Calculated properties

amorphous InGaZnO4, O atom (bonded to 2 Ga and 1 Zn at 1.82 to 1.91 Å), non-defective cell, melt-quench realization 8
functional: HSE06 on r2SCAN geometries
remark: such values missed their lab check; a learned potential made the glass
NQCC C_Q for ¹⁷O: 5.26 MHz